Simulation summary

TiCu3 in Fm-3m
functional: vdW-DF2
DOS near E_F (about ±0.2 eV): 0.836 states/eV per atom
average v_F: 3.130 10⁵ m/s

Sr4AgCu3 in Pmm2, -0.5% uniaxial strain along [100]
functional: r2SCAN
DOS near E_F (about ±0.2 eV): 0.541 states/eV per atom
E(ε) − E(0): 0.115 meV/atom
σ (uniaxial, tension positive): -0.139 GPa

CaWMnP2 in I-4m2, -2% uniaxial strain along [100]
functional: r2SCAN
DOS near E_F (about ±0.2 eV): 0.533 states/eV per atom
spin polarisation near the Fermi level: 7.30 %
largest atomic spin magnetic moment: 3.194 μB

ordered ScZr0.5Ti0.5Co2 in P4/mmm
functional: LDA
DOS near E_F (about ±0.2 eV): 0.859 states/eV per atom
spin polarisation near the Fermi level: 2.72 %
largest atomic spin magnetic moment: 0.524 μB

MoFe2AuN in P4/mmm
functional: PBEsol+SOC
DOS near E_F (about ±0.2 eV): 0.950 states/eV per atom
largest atomic spin magnetic moment: 2.382 μB
maximum absolute m_orb over all atomic sites: 0.078 μB

Ni8N in Fm-3m, +1.5% uniaxial strain along [001], other dimensions held
functional: PBEsol
DOS near E_F (about ±0.2 eV): 1.417 states/eV per atom
spin polarisation near the Fermi level: -42.59 %
largest atomic spin magnetic moment: 0.622 μB
MAE (positive for easy axis): -0.004 meV/atom
uniaxial magnetocrystalline anisotropy constant K_u (positive for easy axis): -0.063 MJ/m³
orbital moment m_orb of the most strongly magnetic element: 0.022 μB

YV2Ru3 in P4/mmm, under 9 GPa
functional: r²SCAN-L
remark: doubtful: the average over energy may be far from the value at the Fermi level itself, and can even change the other way
DOS near E_F (about ±0.2 eV): 0.860 states/eV per atom

FeB-type manganese monoboride in Pnma, (010) plane strained biaxially by +1.5%, remaining dimensions unchanged
functional: LDA
DOS near E_F (about ±0.2 eV): 0.715 states/eV per atom
spin polarisation near the Fermi level: 37.96 %
largest atomic spin magnetic moment: 1.826 μB

Pt2CoAl3 in P4/mmm
functional: OFR2
DOS near E_F (about ±0.2 eV): 0.520 states/eV per atom

LaMnSiN in P4/nmm, uniaxially strained by -3.6% along [001]
functional: BEEF-vdW
DOS near E_F (about ±0.2 eV): 0.415 states/eV per atom
spin polarisation near the Fermi level: 10.30 %
largest atomic spin magnetic moment: 1.588 μB
MAE (positive for easy axis): 0.036 meV/atom
uniaxial magnetocrystalline anisotropy constant K_u (positive for easy axis): 0.373 MJ/m³
orbital moment m_orb of the most strongly magnetic element: 0.025 μB

SrAg3 in Pmmn
functional: PBEsol
DOS near E_F (about ±0.2 eV): 0.367 states/eV per atom
VRH shear modulus G: 17.56 GPa
Young's modulus (Voigt–Reuss–Hill average): 46.16 GPa
energy relative to the R-3m phase: -5.25 meV/atom
Poisson's ratio ν_H in the Hill approximation: 0.314
polycrystalline longitudinal sound velocity: 2.978 km s⁻¹

L12 NbCo3 in Pm-3m, uniaxially strained by +0.8% along [001]
functional: LDA+SOC
DOS near E_F (about ±0.2 eV): 1.074 states/eV per atom
average v_F: 2.506 10⁵ m/s